GaYO$_{3}$ (P3m1, no. 156) by mBJ => average electron effective mass 0.42 m₀
ordered Na$_{2}$S$_{0.5}$Se$_{0.5}$ (Amm2, no. 38), constrained to the Ag$_{4}$SSe lattice by DFT-r2SCAN => average electron effective mass 0.25 m₀
Al$_{3}$AsSb$_{2}$ (P3m1, no. 156) by DFT-PBE => average electron effective mass 0.10 m₀
ScInAlN3 (Cm), Cm order with 29% unlike pairs by DFT (LDA) => average electron effective mass 0.27 m₀
kappa-aluminium oxide, -2% biaxial strain parallel to (001) by r2SCAN+D3(BJ)-ATM => average electron effective mass 0.40 m₀
Au$_{3}$TaSe$_{3}$S (R3m, no. 160) by DFT-PBE => average electron effective mass 0.19 m₀
ordered Sn$_{0.125}$Si$_{0.875}$C (R3m, no. 160) by GFN1-xTB (tight binding) => average electron effective mass 0.72 m₀
delafossite-type copper tantalum nitride, -1.6% biaxial strain parallel to (10$\bar{1}$0) by GLLB-SC (remark: doubtful) => average electron effective mass 0.47 m₀
CdAlS$_{2}$Cl (P2/m, no. 10) by WC => average electron effective mass 0.24 m₀
Zn4GeSiO8 (I-4) by DFT-PBE => average electron effective mass 0.30 m₀
BiSbTe$_{3}$, free-standing 2D crystal, both in-plane lattice constants changed by +1.5% by DFT-PBEsol => average electron effective mass 0.09 m₀
H (hydrogen) (Cmmm, no. 65) by DFT (LDA) => average electron effective mass 0.47 m₀
GaAlO$_{3}$ (Cm, no. 8), +1% biaxial strain parallel to (100) by DFT-PBEsol => average electron effective mass 0.31 m₀
GeBi$_{3}$SbS$_{7}$ (P3m1, no. 156) by DFT-PBEsol => average electron effective mass 0.23 m₀
GeWO$_{5}$ (Pm, no. 6) by mBJ (remark: doubtful) => average electron effective mass 1.06 m₀
ScSbS$_{3}$, free-standing 2D crystal by DFT-PBEsol => average electron effective mass 0.28 m₀
monoclinic Sc2InGaAl2N6 (C2, no. 5) by DFT (LDA) => average electron effective mass 0.71 m₀
Ba$_{2}$BiTaO$_{6}$ (Pmm2, no. 25) by rVV10 => average electron effective mass 1.14 m₀
K$_{3}$TaNb$_{2}$O$_{9}$ (P4/mmm, no. 123), strained +3.38% in shear between [001] and [110] by DFT-PBEsol => average electron effective mass 0.39 m₀
β-germanium(IV) nitride (P6$_{3}$/m, no. 176) by DFT-PBEsol => average electron effective mass 0.25 m₀
perovskite BaZrS3 (Pnma), +3% biaxial strain in the (010) plane, other dimensions held by DFT-PBE => average electron effective mass 0.31 m₀
Ge$_{5}$Si$_{9}$ (R3m, no. 160) by GFN1-xTB (tight binding) (remark: doubtful: the gap is so narrow that the bands may be inverted) => average electron effective mass 0.29 m₀
ordered Sc$_{0.5}$Al$_{0.5}$N (P3m1, no. 156), constrained to the InAlN$_{2}$ lattice by DFT-PBE (remark: doubtful) => average electron effective mass 0.89 m₀
Pb$_{6}$SnSe$_{7}$ (I4/mmm, no. 139) by DFT-r2SCAN => average electron effective mass 0.15 m₀